{"formula": "MgO(111) pre-fluorinated to 13.1 bridging F/nm², with 3.3 O/nm² subsequently replaced at 2 F per O", "case": "in-plane supercell area: 0.92 nm2", "xc": "HSE06//r2SCAN+rVV10", "remark": "a rebuilt layer, which a real surface needn't reach", "highest occupied state of the slab's upper half relative to the vacuum level [eV]": -8.68, "lowest unoccupied state in the upper half of the slab, referenced to the vacuum level [eV]": -1.90}
{"formula": "α-alumina", "xc": "RPBE//rev-vdW-DF2", "remark": "not checked against measurements", "ΔHf [eV per atom]": -2.77, "experimental value": "formation enthalpy = -400.4 kcal/mol (α, 298.16 K)"}
{"formula": "polar orthorhombic ZrO2 (space group 29) with cation-site Al at 18.8% and compensating O vacancies on 4.69% of the O sublattice", "case": "fully relaxed Zr26Al6O61 supercell, one special quasi-random structure", "xc": "PBEsol", "remark": "not checked against measurements; the polar phase is strongly distorted", "lattice parameter a [angstrom]": 5.208, "lattice constant b [angstrom]": 4.986, "c lattice parameter [angstrom]": 5.048}
{"formula": "hydrogen interstitial near the heterointerface of an amorphous HfO2 film on amorphous In3GaZn2O8", "case": "6.2 Å deep in the amorphous HfO2 measured from interface #2, number of bonds: 1 to O for charge +1 e, 3 to Hf for charge -1 e", "xc": "HISS", "remark": "one site in one model; a metastable level in HSE06; the H stays a proton, with its electrons on the stack's own atoms; a charge may be bound only by the small cell; the same calculation in HSE06 missed its lab check", "E(0/-1) − EV, with EV of amorphous In3GaZn2O8 [eV]": 2.35}
{"formula": "perovskite BaTiO3", "case": "(110) film at 0% biaxial strain, space group R3m", "xc": "PBEsol", "remark": "not checked against measurements", "strain energy relative to the unstrained cell [meV per formula unit]": -0.1, "⟨σ∥⟩ (tension positive) [GPa]": 0.2}
{"formula": "H2SO4 attack on a Si(OH)F2-OSiH3 cluster representing SiO2 with Si–O bond rupture in aqueous medium", "case": "3 extra explicit H2O, [preassociated etchant] = 1 M, associative mechanism", "xc": "PBE0-D3(BJ)/SMD//B3LYP-D4", "remark": "this method missed its lab check; in ωB97M-V/SMD it lies below a neighboring minimum, so is no barrier from that side", "free energy of the hydrogen-transfer transition state TS2 with respect to the isolated reactants at 25 °C [kJ/mol]": 62.9}
{"formula": "Ge(100)-(2×1) with the dangling bond of each dimer atom saturated by H", "case": "band of the Ge-N stretch of N bonded to two C and Ge (mixed with the skeletal bend at N bonded to two C and Ge; one mode per cell) at the reacting site after the step Ge-H* + SiMe3(NMe2) → Ge-NMe2* + SiHMe3, slab model with a cell area of 1.3 nm²", "xc": "r2SCAN+rVV10", "remark": "the product may have lower forms", "harm. freq. [cm⁻¹]": 564, "harmonic frequency ω of the deuterated analog (D for H) [cm⁻¹]": 515}
{"formula": "clean monoclinic HfO2(-111) slab", "case": "Cl atom (bonded to Zr) of intact adsorbed ZrCl4, adsorbed at an areal density of 0.76/nm²", "xc": "r2SCAN ΔSCF on r2SCAN+rVV10 geometries", "remark": "not checked against measurements; partly dissociated, with a bond stretched by over 18%", "Cl 2p3/2 core-level shift (CLS) from the line of Cl bound to Zr in gas-phase ZrCl4 [eV]": -2.21, "initial-state Cl 2p3/2 chemical shift referenced to Zr-bonded Cl in the free ZrCl4 molecule [eV]": -1.14, "screening contribution to the Cl 2p3/2 binding energy shift with respect to Cl bound to Zr in gaseous ZrCl4 [eV]": -1.07}
{"formula": "pair of neutral Na and Cl atoms in vacuum", "case": "lowest-lying state found, central collision (b = 0), energy in the centre-of-mass frame", "xc": "scalar-relativistic r2SCAN", "remark": "not checked against measurements", "internuclear separation at closest approach for E = 1000 eV [angstrom]": 0.3829, "internuclear separation at closest approach for E = 3000 eV [angstrom]": 0.2336}
{"formula": "CH3Cl* on Si-terminated t-MoSi2(112)", "xc": "rev-vdW-DF2", "remark": "this method missed its lab check on binding energies", "free energy of adsorption with harmonic vibrational contributions at 200 °C and 10 Pa [eV]": 0.66, "free energy of adsorption with harmonic vibrational contributions at 300 °C and 10 Pa [eV]": 0.86, "free energy of adsorption with harmonic vibrational contributions at 400 °C and 10 Pa [eV]": 1.05}
{"formula": "bare β-Si3N4(10-10)", "case": "F atom (bonded to Si of the surface) of reacted HF (split into F (on Si) and H (on N)), coverage 0.76 per nm²", "xc": "PBEsol ΔSCF on r2SCAN+rVV10 geometries", "remark": "its lab check passed, but had no case like this; other products may be lower", "F 1s core-electron binding energy (CEBE) from the adsorbate-free substrate's vacuum level on a scale anchored to one measured line [eV]": 692.09}
{"formula": "diamond (Fd-3m) with N_C defects at a concentration of 1.4×10²¹ cm⁻³ (site fraction 0.781%)", "case": "ordered neutral dopants, r2SCAN lattice parameters of the pristine host, site symmetry 3m, spin-orbit coupling neglected", "xc": "HSE06 on r2SCAN geometries", "remark": "not checked against measurements", "computed mean height above the valence band edge of the minority-spin impurity band in the forbidden gap [eV]": 4.93, "computed lowest energy of the in-gap impurity band in the minority-spin channel with respect to the valence band edge [eV]": 4.65, "computed top of the minority-spin in-gap impurity band relative to the VBM [eV]": 5.21, "minority-spin in-gap impurity band filling [%]": 0.0, "N site-projected character of the minority-spin impurity band (IB) within the bandgap [%]": 17, "contribution of the atoms neighboring N to the minority-spin in-gap impurity band [%]": 39}